{"formula": "TaHSeS", "sg": "R3m", "xc": "r2SCAN+rVV10 shifted to the HSE06 gap", "theoretical absorption onset relative to the band gap [eV]": 0.31, "direct absorption onset at α = 10 μm⁻¹ [eV]": 3.23, "direct-transition absorption coefficient α(589 nm) [per μm]": 0.00, "ideal solar cell efficiency η (thickness L = 0.5 μm, direct absorption) [%]": 6.1}
{"formula": "YAuSe2 (yttrium gold selenide)", "sg": "Pmn21", "xc": "r2SCAN+rVV10 shifted to the HSE06 gap", "theoretical absorption onset relative to the band gap [eV]": 0.34, "direct absorption onset at α = 10 μm⁻¹ [eV]": 2.63, "direct-transition absorption coefficient α(589 nm) [per μm]": 0.00, "ideal solar cell efficiency η (thickness L = 0.5 μm, direct absorption) [%]": 15.5}
{"formula": "YAgS2 (yttrium silver sulfide)", "sg": "P-421m", "xc": "r2SCAN shifted to the HSE06 gap", "theoretical absorption onset relative to the band gap [eV]": 0.58, "direct absorption onset at α = 10 μm⁻¹ [eV]": 3.31, "direct-transition absorption coefficient α(589 nm) [per μm]": 0.00, "ideal solar cell efficiency η (thickness L = 0.5 μm, direct absorption) [%]": 5.2}
{"formula": "LaTlTeS", "sg": "R-3m", "xc": "r2SCAN+rVV10 shifted to the HSE06 gap", "theoretical absorption onset relative to the band gap [eV]": 0.52, "direct absorption onset at α = 10 μm⁻¹ [eV]": 2.52, "direct-transition absorption coefficient α(589 nm) [per μm]": 0.32, "ideal solar cell efficiency η (thickness L = 0.5 μm, direct absorption) [%]": 13.8}
{"formula": "K2PtS15 (potassium platinum sulfide)", "sg": "Cc", "xc": "r2SCAN+rVV10 shifted to the HSE06 gap", "theoretical absorption onset relative to the band gap [eV]": 0.06, "direct absorption onset at α = 10 μm⁻¹ [eV]": 2.80, "direct-transition absorption coefficient α(589 nm) [per μm]": 0.00, "ideal solar cell efficiency η (thickness L = 0.5 μm, direct absorption) [%]": 8.2}
{"formula": "Nb3SCl7", "sg": "P3m1", "xc": "r2SCAN+rVV10 shifted to the HSE06 gap", "theoretical absorption onset relative to the band gap [eV]": 0.00, "direct absorption onset at α = 10 μm⁻¹ [eV]": 1.88, "direct-transition absorption coefficient α(589 nm) [per μm]": 12, "ideal solar cell efficiency η (thickness L = 0.5 μm, direct absorption) [%]": 28.0}
{"formula": "6H-perovskite Ru2TmBa3O9", "xc": "r2SCAN shifted to the HSE06 gap", "remark": "4f levels left out", "theoretical absorption onset relative to the band gap [eV]": 0.10, "direct absorption onset at α = 10 μm⁻¹ [eV]": 1.87, "direct-transition absorption coefficient α(589 nm) [per μm]": 3.3, "ideal solar cell efficiency η (thickness L = 0.5 μm, direct absorption) [%]": 26.5}
{"formula": "Li2NpPuS4 (lithium neptunium plutonium sulfide)", "sg": "P2/m", "xc": "r2SCAN shifted to the HSE06 gap", "theoretical absorption onset relative to the band gap [eV]": 0.16, "direct absorption onset at α = 10 μm⁻¹ [eV]": 1.54, "direct-transition absorption coefficient α(589 nm) [per μm]": 17, "ideal solar cell efficiency η (thickness L = 0.5 μm, direct absorption) [%]": 27.8}
{"formula": "ZnAcAsO", "sg": "P4/nmm", "xc": "r2SCAN shifted to the HSE06 gap", "theoretical absorption onset relative to the band gap [eV]": 1.58, "direct absorption onset at α = 10 μm⁻¹ [eV]": 3.06, "direct-transition absorption coefficient α(589 nm) [per μm]": 0.089, "ideal solar cell efficiency η (thickness L = 0.5 μm, direct absorption) [%]": 4.6}
{"formula": "BiInGa2S6", "sg": "C2/c", "xc": "r2SCAN shifted to the HSE06 gap", "theoretical absorption onset relative to the band gap [eV]": 0.44, "direct absorption onset at α = 10 μm⁻¹ [eV]": 2.86, "direct-transition absorption coefficient α(589 nm) [per μm]": 0.00, "ideal solar cell efficiency η (thickness L = 0.5 μm, direct absorption) [%]": 8.6}
{"formula": "K2ZrGeS5", "sg": "Cmc21", "xc": "r2SCAN+rVV10 shifted to the HSE06 gap", "theoretical absorption onset relative to the band gap [eV]": 0.17, "direct absorption onset at α = 10 μm⁻¹ [eV]": 3.54, "direct-transition absorption coefficient α(589 nm) [per μm]": 1.2, "ideal solar cell efficiency η (thickness L = 0.5 μm, direct absorption) [%]": 18.4}
{"formula": "TaHPo2", "sg": "R3m", "xc": "r2SCAN+rVV10 shifted to the HSE06 gap", "theoretical absorption onset relative to the band gap [eV]": 0.51, "direct absorption onset at α = 10 μm⁻¹ [eV]": 2.14, "direct-transition absorption coefficient α(589 nm) [per μm]": 9.1, "ideal solar cell efficiency η (thickness L = 0.5 μm, direct absorption) [%]": 16.8}
{"formula": "C6H4BrCu2N5", "sg": "Cc", "xc": "r2SCAN+rVV10 shifted to the HSE06 gap", "theoretical absorption onset relative to the band gap [eV]": 0.16, "direct absorption onset at α = 10 μm⁻¹ [eV]": 2.76, "direct-transition absorption coefficient α(589 nm) [per μm]": 0.00, "ideal solar cell efficiency η (thickness L = 0.5 μm, direct absorption) [%]": 10.4}
{"formula": "BaSrAg2As2", "sg": "P-3m1", "xc": "r2SCAN+rVV10 shifted to the HSE06 gap", "theoretical absorption onset relative to the band gap [eV]": 0.03, "direct absorption onset at α = 10 μm⁻¹ [eV]": 1.93, "direct-transition absorption coefficient α(589 nm) [per μm]": 18, "ideal solar cell efficiency η (thickness L = 0.5 μm, direct absorption) [%]": 17.4}
{"formula": "C20H20Cl2N2O4", "sg": "P-1", "xc": "r2SCAN+rVV10 shifted to the HSE06 gap", "theoretical absorption onset relative to the band gap [eV]": 0.60, "direct absorption onset at α = 10 μm⁻¹ [eV]": 3.56, "direct-transition absorption coefficient α(589 nm) [per μm]": 0.00, "ideal solar cell efficiency η (thickness L = 0.5 μm, direct absorption) [%]": 2.8}
{"formula": "Hg2PbS2I2", "sg": "P4/mbm", "xc": "r2SCAN shifted to the HSE06 gap+SOC", "theoretical absorption onset relative to the band gap [eV]": 0.32, "direct absorption onset at α = 10 μm⁻¹ [eV]": 2.68, "direct-transition absorption coefficient α(589 nm) [per μm]": 0.39, "ideal solar cell efficiency η (thickness L = 0.5 μm, direct absorption) [%]": 16.3}
{"formula": "C12H16FeN6O2S2", "sg": "P-1", "xc": "r2SCAN+rVV10 shifted to the HSE06 gap", "theoretical absorption onset relative to the band gap [eV]": 0.14, "direct absorption onset at α = 10 μm⁻¹ [eV]": 2.89, "direct-transition absorption coefficient α(589 nm) [per μm]": 0.00, "ideal solar cell efficiency η (thickness L = 0.5 μm, direct absorption) [%]": 10.8}
{"formula": "BiPbO2I", "sg": "I4mm", "xc": "r2SCAN shifted to the HSE06 gap+SOC", "theoretical absorption onset relative to the band gap [eV]": 0.15, "direct absorption onset at α = 10 μm⁻¹ [eV]": 2.78, "direct-transition absorption coefficient α(589 nm) [per μm]": 0.00, "ideal solar cell efficiency η (thickness L = 0.5 μm, direct absorption) [%]": 16.7}
{"formula": "AuTlH2F8", "sg": "P-1", "xc": "r2SCAN+rVV10 shifted to the HSE06 gap", "theoretical absorption onset relative to the band gap [eV]": 1.09, "direct absorption onset at α = 10 μm⁻¹ [eV]": 5.47, "direct-transition absorption coefficient α(589 nm) [per μm]": 0.00, "ideal solar cell efficiency η (thickness L = 0.5 μm, direct absorption) [%]": 3.8}
{"formula": "K3Bi2PuSe6 (potassium bismuth plutonium selenide)", "sg": "C2/m", "xc": "r2SCAN+rVV10 shifted to the HSE06 gap", "theoretical absorption onset relative to the band gap [eV]": 1.00, "direct absorption onset at α = 10 μm⁻¹ [eV]": 3.97, "direct-transition absorption coefficient α(589 nm) [per μm]": 0.00, "ideal solar cell efficiency η (thickness L = 0.5 μm, direct absorption) [%]": 3.8}
{"formula": "CsK2Ag3Sb2 (cesium potassium silver antimonide)", "sg": "R-3m", "xc": "r2SCAN+rVV10 shifted to the HSE06 gap", "theoretical absorption onset relative to the band gap [eV]": 0.03, "direct absorption onset at α = 10 μm⁻¹ [eV]": 2.15, "direct-transition absorption coefficient α(589 nm) [per μm]": 7.7, "ideal solar cell efficiency η (thickness L = 0.5 μm, direct absorption) [%]": 29.0}
{"formula": "Tl3TiCl6 (thallium titanium chloride)", "sg": "P21/c", "xc": "r2SCAN+U+rVV10 shifted to the HSE06 gap", "theoretical absorption onset relative to the band gap [eV]": 0.14, "direct absorption onset at α = 10 μm⁻¹ [eV]": 4.08, "direct-transition absorption coefficient α(589 nm) [per μm]": 0.00, "ideal solar cell efficiency η (thickness L = 0.5 μm, direct absorption) [%]": 4.4}
{"formula": "C12H12ClN3O5", "sg": "P-1", "xc": "r2SCAN+rVV10 shifted to the HSE06 gap", "theoretical absorption onset relative to the band gap [eV]": 0.02, "direct absorption onset at α = 10 μm⁻¹ [eV]": 2.88, "direct-transition absorption coefficient α(589 nm) [per μm]": 0.00, "ideal solar cell efficiency η (thickness L = 0.5 μm, direct absorption) [%]": 6.3}
{"formula": "Ca3Sm2PuN6 (calcium samarium plutonium nitride)", "sg": "C2/m", "xc": "r2SCAN shifted to the HSE06 gap", "remark": "4f levels left out", "theoretical absorption onset relative to the band gap [eV]": 0.27, "direct absorption onset at α = 10 μm⁻¹ [eV]": 1.72, "direct-transition absorption coefficient α(589 nm) [per μm]": 7.8, "ideal solar cell efficiency η (thickness L = 0.5 μm, direct absorption) [%]": 23.7}